Q: What does r2SCAN with spin-orbit coupling, self-consistent give for AlFeIr2 [P4/mmm, tetragonal]?
A: The magnetic anisotropy constant K (r²SCAN, self-consistent) is 7.84 MJ/m³ and the MCA energy per magnetic atom calculated self-consistently with r²SCAN is 0.881 meV.

Task: estimate the r2SCAN+rVV10 result for V2Fe4O11 [P321, trigonal].
Answer: enthalpy of formation -1.96 eV/atom

Task: estimate the DFT-r2SCAN result for Cr2AlLiN4 [Pnnm, orthorhombic].
Answer: incompressibility 274 GPa

Q: What does r2SCAN+U give for MoVCr2O8 [Immm, orthorhombic] (remark: the magnetic order is undecided)?
A: The magnetization M is 0.58 μB per atom.

Task: estimate the r2SCAN+rVV10 result for WNbKO6 [Cc, monoclinic].
Answer: enthalpy of formation -2.62 eV/atom

Q: What does DFT-r2SCAN give for RhNa4O4 [I4/m, tetragonal]?
A: The enthalpy of formation is -1.37 eV/atom.

Q: What does DFT-HSE06 give for ordered LiBa0.5Ca0.5I3 [Amm2, orthorhombic]?
A: The calculated electronic band gap is 3.96 eV.

Q: What does two-component LDA give for lithium gallate [P41212, tetragonal]?
A: The lifetime of delocalized positrons in the perfect lattice is 181 ps.